When ZrSnSe2S2 in P2/m, monoclinic (2/2 SL) is calculated with r²SCAN+D3(BJ), the ρ is 4.855 g/cm^3, the nearest-neighbor distance averaged over all atoms is 2.623 Å, the a is 6.545 Å, the unit-cell edge length b is 3.716 Å, the cell parameter along the c axis is 12.15 Å and the lattice parameter β (conventional cell) is 91.14 deg. We ran PBE on ordered Hf0.5Ti0.5C in C2/m, monoclinic and found that its ρ is 9.092 g/cm^3, its nearest-neighbor distance averaged over all atoms is 2.220 Å, its a is 10.56 Å, its unit-cell edge length b is 3.190 Å, its cell parameter along the c axis is 5.512 Å and its lattice parameter β (conventional cell) is 99.92 deg. We ran PBEsol on Mn3Fe3SnGe in P-6m2 (1 + 1 superlattice) and found that its ρ is 8.833 g/cm^3, its nearest-neighbor distance averaged over all atoms is 2.486 Å, its a is 5.234 Å, its cell parameter along the c axis is 4.150 Å, its mean bond length at the Ge site for 12-fold coordination is 2.613 Å and its mean bond length at the Sn site for 12-fold coordination is 2.633 Å. We ran rev-vdW-DF2 on ordered NbS1.5Te0.5 in P3m1, trigonal and found that its ρ is 5.407 g/cm^3, its nearest-neighbor distance averaged over all atoms is 2.531 Å, its a is 3.407 Å, its cell parameter along the c axis is 12.52 Å and its mean bond length at the Nb site for 6-fold coordination is 2.563 Å.